Task: estimate the DFT (r2SCAN) result for H interstitial in amorphous Ga-Zn-O (Ga:Zn = 1:1) (charge -1, H bonded to an O whose Zn neighbours lie at 1.99, 2.01, 2.04 Å, next O at 1.54 Å from the H) (remark: a learned potential made the glass; this method's wavenumbers just missed their lab check).
Answer: harmonic ν(O-H) 2531 cm-1, R_O-H 1.028 Å and Bader charge of H 0.61 e

Task: estimate the DFT (r2SCAN) result for interstitial H in amorphous InGaZnO4 (cooled at 3 K/ps) (charge -1, as a hydroxyl whose O is bonded to Ga at 1.86 Å, Zn at 1.96 Å, with the next O 1.76 Å from H) (remark: a learned potential made the glass; this method's wavenumbers just missed their lab check).
Answer: harmonic ν(O-H) 3376 cm-1, R_O-H 0.982 Å and Bader charge of H 0.61 e

Q: What does DFT (r2SCAN) give for interstitial H in amorphous In-Ga-Zn oxide (In:Ga:Zn = 1:1:2) (charge -1, as a hydroxyl whose O is bonded to Zn at 2.00 Å, Zn at 2.03 Å, Zn at 2.11 Å, with the next O 1.67 Å from H) (remark: a learned potential made the glass; this method's wavenumbers just missed their lab check)?
A: The harmonic ν(O-H) is 3268 cm-1, the R_O-H is 0.986 Å and the Bader charge of H is 0.61 e.

Q: What does DFT (r2SCAN) give for H interstitial in amorphous In-Ga-Zn-O (In:Ga:Zn = 2:1:3) (charge -1, H bonded to an O whose Zn neighbours lie at 2.03, 2.10, 2.10 Å, next O at 1.61 Å from the H) (remark: a learned potential made the glass; this method's wavenumbers just missed their lab check)?
A: The harmonic ν(O-H) is 2812 cm-1, the R_O-H is 1.010 Å and the Bader charge of H is 0.63 e.

Task: estimate the DFT (r2SCAN) result for interstitial H in amorphous In-Ga-Zn oxide (In:Ga:Zn = 1:2:1) (charge +1, as a hydroxyl whose O is bonded to Ga at 1.87 Å, In at 2.21 Å, Zn at 2.30 Å, with the next O 2.11 Å from H) (remark: a learned potential made the glass; this method's wavenumbers just missed their lab check).
Answer: harmonic ν(O-H) 3539 cm-1, R_O-H 0.977 Å and Bader charge of H 0.62 e

Q: What does DFT (r2SCAN) give for H interstitial in amorphous In-Ga-Zn-O (In:Ga:Zn = 2:1:2) (charge state q = -1, hydroxyl with r(O–In) = 2.22, 2.25 Å, r(O–Zn) = 2.26 Å and r(H···O) = 1.68 Å to the next O) (remark: a learned potential made the glass; this method's wavenumbers just missed their lab check)?
A: The harmonic ν(O-H) is 3104 cm-1, the R_O-H is 0.995 Å and the Bader charge of H is 0.60 e.

Q: What does DFT (r2SCAN) give for H interstitial in amorphous Sn-Zn-O (Sn:Zn = 1:2) (q = +1, O–H configuration, O bonds to Zn/Sn/Zn of 1.98/2.15/2.29 Å, second-shortest H–O distance 1.74 Å) (remark: a learned potential made the glass; this method's wavenumbers just missed their lab check)?
A: The harmonic ν(O-H) is 3277 cm-1, the R_O-H is 0.988 Å and the Bader charge of H is 0.60 e.

Task: estimate the DFT (r2SCAN) result for H interstitial in amorphous In-Zn-O (In:Zn = 5:1) (charge -1, hydroxyl O bonded to Zn at 2.03 Å and In at 2.18 and 2.36 Å, next O at 1.62 Å from H) (remark: a learned potential made the glass; this method's wavenumbers just missed their lab check).
Answer: harmonic ν(O-H) 3004 cm-1, R_O-H 1.000 Å and Bader charge of H 0.62 e

Q: What does DFT (r2SCAN) give for H interstitial in amorphous In-Ga-Zn-O (In:Ga:Zn = 2:1:1) (charge +1, H bonded to an O whose In neighbours lie at 2.17, 2.25, 2.29 Å, next O at 2.56 Å from the H) (remark: a learned potential made the glass; this method's wavenumbers just missed their lab check)?
A: The harmonic ν(O-H) is 3739 cm-1, the R_O-H is 0.967 Å and the Bader charge of H is 0.59 e.

Task: estimate the DFT (r2SCAN) result for H interstitial in amorphous In-Ga-Zn-O (In:Ga:Zn = 4:1:1) (charge: +1, species: hydroxyl, metal neighbors of O: Zn 1.99 Å, Ga 2.07 Å, In 2.24 Å, H to next O: 1.49 Å) (remark: a learned potential made the glass; this method's wavenumbers just missed their lab check).
Answer: harmonic ν(O-H) 2533 cm-1, R_O-H 1.025 Å and Bader charge of H 0.63 e

Q: What does DFT (r2SCAN) give for interstitial H in amorphous In-Zn oxide (In:Zn = 2:1) (charge -1, as a hydroxyl whose O is bonded to Zn at 1.98 Å, In at 2.21 Å, with the next O 1.91 Å from H) (remark: a learned potential made the glass; this method's wavenumbers just missed their lab check)?
A: The harmonic ν(O-H) is 3433 cm-1, the R_O-H is 0.980 Å and the Bader charge of H is 0.58 e.

Task: estimate the DFT (r2SCAN) result for H interstitial in amorphous In-Ga-O (In:Ga = 2:1) (charge -1, H bonded to an O whose In neighbours lie at 2.11, 2.14, 2.35 Å, next O at 1.81 Å from the H) (remark: a learned potential made the glass; this method's wavenumbers just missed their lab check).
Answer: harmonic ν(O-H) 3518 cm-1, R_O-H 0.975 Å and Bader charge of H 0.59 e

Q: What does DFT (r2SCAN) give for interstitial H in amorphous In-Ga-Zn oxide (In:Ga:Zn = 3:1:1) (charge +1, as a hydroxyl whose O is bonded to Zn at 2.02 Å, In at 2.19 Å, In at 2.35 Å, with the next O 1.84 Å from H) (remark: a learned potential made the glass; this method's wavenumbers just missed their lab check)?
A: The harmonic ν(O-H) is 3271 cm-1, the R_O-H is 0.990 Å and the Bader charge of H is 0.61 e.

Task: estimate the DFT (r2SCAN) result for H interstitial in amorphous In-Ga-O (In:Ga = 1:1) (charge +1, hydroxyl O bonded to Ga at 1.83 Å and In at 2.16 and 2.26 Å, next O at 1.26 Å from H) (remark: a learned potential made the glass; this method's wavenumbers just missed their lab check).
Answer: harmonic ν(O-H) 1520 cm-1, R_O-H 1.110 Å and Bader charge of H 0.63 e

Q: What does DFT (r2SCAN) give for H interstitial in amorphous In-Ga-O (In:Ga = 1:5) (q = -1, hydroxyl, r(O–Ga) = 1.92 Å, r(O–In) = 2.24 Å, r(H···O) = 1.62 Å for the next-nearest O) (remark: a learned potential made the glass; this method's wavenumbers just missed their lab check)?
A: The harmonic ν(O-H) is 3091 cm-1, the R_O-H is 0.996 Å and the Bader charge of H is 0.64 e.

Q: What does DFT (r2SCAN) give for H interstitial in amorphous In-Ga-O (In:Ga = 1:2) (charge -1, H bonded to an O whose In neighbours lie at 2.14, 2.24, 2.31 Å, next O at 2.34 Å from the H) (remark: a learned potential made the glass; this method's wavenumbers just missed their lab check)?
A: The harmonic ν(O-H) is 3559 cm-1, the R_O-H is 0.971 Å and the Bader charge of H is 0.55 e.

Task: estimate the DFT (r2SCAN) result for H interstitial in amorphous In-Ga-Zn-O (In:Ga:Zn = 1:3:2) (q = +1, hydroxyl, r(O–Ga) = 1.91 Å, r(O–Zn) = 2.07 Å, r(H···O) = 2.04 Å for the next-nearest O) (remark: a learned potential made the glass; this method's wavenumbers just missed their lab check).
Answer: harmonic ν(O-H) 3616 cm-1, R_O-H 0.971 Å and Bader charge of H 0.57 e

Task: estimate the DFT (r2SCAN) result for H interstitial in amorphous In-Ga-Zn-O (In:Ga:Zn = 10:1:1) (charge -1 (hydroxyl), O–In bond lengths 2.10 and 2.18 Å, H to next O 2.39 Å) (remark: a learned potential made the glass; this method's wavenumbers just missed their lab check).
Answer: harmonic ν(O-H) 3699 cm-1, R_O-H 0.969 Å and Bader charge of H 0.59 e

Task: estimate the DFT (r2SCAN) result for interstitial H in amorphous In-Ga-Zn oxide (In:Ga:Zn = 1:3:6) (charge -1, as a hydroxyl whose O is bonded to Zn at 1.94 Å, Zn at 2.07 Å, Ga at 2.34 Å, with the next O 1.92 Å from H) (remark: a learned potential made the glass; this method's wavenumbers just missed their lab check).
Answer: harmonic ν(O-H) 3475 cm-1, R_O-H 0.979 Å and Bader charge of H 0.60 e

Q: What does DFT (r2SCAN) give for interstitial H in amorphous In-Ga-Zn oxide (In:Ga:Zn = 1:4:1) (charge -1, as a hydroxyl whose O is bonded to Zn at 1.96 Å, Ga at 2.12 Å, In at 2.52 Å, with the next O 2.34 Å from H) (remark: a learned potential made the glass; this method's wavenumbers just missed their lab check)?
A: The harmonic ν(O-H) is 3772 cm-1, the R_O-H is 0.961 Å and the Bader charge of H is 0.53 e.

Q: What does DFT (r2SCAN) give for H interstitial in amorphous In-Ga-O (In:Ga = 3:1) (charge state q = -1, hydroxyl with r(O–Ga) = 1.92, 2.22 Å, r(O–In) = 2.47 Å and r(H···O) = 2.38 Å to the next O) (remark: a learned potential made the glass; this method's wavenumbers just missed their lab check)?
A: The harmonic ν(O-H) is 3694 cm-1, the R_O-H is 0.969 Å and the Bader charge of H is 0.56 e.

Task: estimate the DFT (r2SCAN) result for interstitial H in amorphous In-Ga-Zn oxide (In:Ga:Zn = 3:1:2) (charge +1, as a hydroxyl whose O is bonded to In at 2.20 Å, In at 2.23 Å, In at 2.27 Å, with the next O 1.68 Å from H) (remark: a learned potential made the glass; this method's wavenumbers just missed their lab check).
Answer: harmonic ν(O-H) 3042 cm-1, R_O-H 0.999 Å and Bader charge of H 0.62 e

Q: What does DFT (r2SCAN) give for H interstitial in amorphous In-Ga-Zn-O (In:Ga:Zn = 3:2:1) (charge +1, hydroxyl O bonded to Ga at 2.05 Å and In at 2.26 and 2.54 Å, next O at 1.89 Å from H) (remark: a learned potential made the glass; this method's wavenumbers just missed their lab check)?
A: The harmonic ν(O-H) is 3388 cm-1, the R_O-H is 0.984 Å and the Bader charge of H is 0.60 e.

Q: What does DFT (r2SCAN) give for interstitial H in amorphous In-Zn oxide (In:Zn = 1:1) (charge +1, as a hydroxyl whose O is bonded to In at 2.09 Å, In at 2.31 Å, In at 2.39 Å, with the next O 1.52 Å from H) (remark: a learned potential made the glass; this method's wavenumbers just missed their lab check)?
A: The harmonic ν(O-H) is 2731 cm-1, the R_O-H is 1.013 Å and the Bader charge of H is 0.63 e.

Task: estimate the DFT (r2SCAN) result for H interstitial in amorphous Ga-Zn-O (Ga:Zn = 1:5) (charge +1 (hydroxyl), O–Zn bond lengths 1.95 and 2.00 Å, H to next O 1.89 Å) (remark: a learned potential made the glass; this method's wavenumbers just missed their lab check).
Answer: harmonic ν(O-H) 3386 cm-1, R_O-H 0.983 Å and Bader charge of H 0.62 e

Task: estimate the DFT (r2SCAN) result for H interstitial in amorphous Ga-Zn-O (Ga:Zn = 2:1) (charge -1, hydroxyl O bonded to Ga at 1.89 Å and Zn at 2.09 and 2.45 Å, next O at 1.65 Å from H) (remark: a learned potential made the glass; this method's wavenumbers just missed their lab check).
Answer: harmonic ν(O-H) 3177 cm-1, R_O-H 0.990 Å and Bader charge of H 0.59 e

Task: estimate the DFT (r2SCAN) result for interstitial H in amorphous Ga-Zn oxide (Ga:Zn = 5:1) (charge -1, as a hydroxyl whose O is bonded to Ga at 1.96 Å, Ga at 1.98 Å, with the next O 1.99 Å from H) (remark: a learned potential made the glass; this method's wavenumbers just missed their lab check).
Answer: harmonic ν(O-H) 3657 cm-1, R_O-H 0.969 Å and Bader charge of H 0.58 e

Task: estimate the DFT (r2SCAN) result for H interstitial in amorphous In-Ga-Zn-O (In:Ga:Zn = 2:3:1) (q = +1, hydroxyl, r(O–Ga) = 1.91 Å, r(O–In) = 2.16 Å, r(H···O) = 1.96 Å for the next-nearest O) (remark: a learned potential made the glass; this method's wavenumbers just missed their lab check).
Answer: harmonic ν(O-H) 3480 cm-1, R_O-H 0.979 Å and Bader charge of H 0.61 e

Task: estimate the DFT (r2SCAN) result for H interstitial in amorphous In-Si-O (In:Si = 5:1) (charge -1, H bonded to an O whose In neighbours lie at 2.21, 2.32, 2.36 Å, next O at 2.25 Å from the H) (remark: a learned potential made the glass; this method's wavenumbers just missed their lab check).
Answer: harmonic ν(O-H) 3696 cm-1, R_O-H 0.968 Å and Bader charge of H 0.55 e

Q: What does DFT (r2SCAN) give for H interstitial in amorphous In-Zn-O (In:Zn = 1:2) (q = -1, hydroxyl, r(O–Zn) = 2.01 Å, r(O–In) = 2.16 Å, r(H···O) = 2.0 Å for the next-nearest O) (remark: a learned potential made the glass; this method's wavenumbers just missed their lab check)?
A: The harmonic ν(O-H) is 3584 cm-1, the R_O-H is 0.971 Å and the Bader charge of H is 0.57 e.

Task: estimate the DFT (r2SCAN) result for H interstitial in amorphous In-Ga-Zn-O (In:Ga:Zn = 4:2:3) (q = +1, O–H configuration, O bonds to Zn/In/Zn of 1.97/2.15/2.24 Å, second-shortest H–O distance 1.69 Å) (remark: a learned potential made the glass; this method's wavenumbers just missed their lab check).
Answer: harmonic ν(O-H) 2948 cm-1, R_O-H 1.005 Å and Bader charge of H 0.62 e

Q: What does DFT (r2SCAN) give for H interstitial in amorphous In-Ga-Zn-O (In:Ga:Zn = 5:1:3) (charge state q = +1, hydroxyl with r(O–In) = 2.18, 2.20 Å, r(O–Zn) = 2.38 Å and r(H···O) = 1.68 Å to the next O) (remark: a learned potential made the glass; this method's wavenumbers just missed their lab check)?
A: The harmonic ν(O-H) is 3042 cm-1, the R_O-H is 0.998 Å and the Bader charge of H is 0.59 e.